With rev-vdW-DF2//r²SCAN+rVV10, we obtain for the reaction HCl(g) → Cl(surface) + 1/2 H2(g) on initially unpassivated ruthenium (10-10) surface with chlorine adsorbed to an areal density of 8.7 atoms/nm² (cell area 0.92 nm²) (remark: r2SCAN+rVV10 missed its lab check; r2SCAN+rVV10's magnetism here may be an artefact) a mean reaction energy (from zero up to this coverage) of -1.50 eV.
With RPBE//r²SCAN+rVV10, we obtain for the reaction HF(g) → F(surface) + 1/2 H2(g) on Ir(111), with a quarter layer of O in fcc hollows (2×2), after adsorbing 3.9 F per nm² (1.02 nm² cell) (remark: r2SCAN+rVV10 missed its lab check) a mean reaction energy (from zero up to this coverage) of 0.52 eV.
Calculations on the reaction HCl(g) → HCl(surface, split or whole) on Ge(111), with one H on each top Ge atom, after adsorbing 2.4 HCl per nm² (1.25 nm² cell) with r²SCAN+rVV10 (remark: this method missed its lab check on metals; a rebuilt layer, which a real surface needn't reach) yield a mean reaction energy (from zero up to this coverage) of -0.26 eV and a mean reaction energy (from 1.6 per nm² up to this coverage) of -0.54 eV.
Calculations on the reaction 1/2 I2(g) → I(surface) on initially bare TiN(100), after adsorbing 1.4 I per nm² (0.71 nm² cell) with RPBE//r²SCAN+rVV10 (remark: not checked against measurements) yield a mean reaction energy (from zero up to this coverage) of -1.49 eV.
Calculations on the reaction Cl(g) → Cl(surface) on 14.9 Cl/nm² adsorbed on the initially bare 4H-SiC (11-20) surface (cell area 1.07 nm²) with rev-vdW-DF2//r²SCAN+rVV10 (remark: r2SCAN+rVV10 missed its lab check on metals; a rebuilt layer, which a real surface needn't reach) yield a mean reaction energy (from zero up to this coverage) of -3.19 eV.
Calculations on the reaction O(surface) + H2S(g) → S(surface) + H2O(g) on initially bare rutile SnO2(110), after replacing 0.8 O per nm² by S (1.29 nm² cell) with r²SCAN+rVV10 (remark: not checked against measurements; sensitive to the slab's thickness) yield a mean reaction energy (from zero up to this coverage) of -0.70 eV.
With r²SCAN+rVV10, we obtain for the reaction NH2(surface) + 1/2 F2(g) → F(surface) + 1/2 N2(g) + H2(g) on β-Si3N4(10-10) with 4.5 NH2 and 4.5 NH per nm², after replacing 4.5 NH2 per nm² by F (1.32 nm² cell) (remark: not checked against measurements) a mean reaction energy (from zero up to this coverage) of -2.85 eV.
Calculations on the reaction Br(g) → Br(surface) on initially bare Nb(110), after adsorbing 4.3 Br per nm² (0.92 nm² cell) with rev-vdW-DF2//r²SCAN+rVV10 (remark: r2SCAN+rVV10 missed its lab check) yield a mean reaction energy (from zero up to this coverage) of -4.40 eV.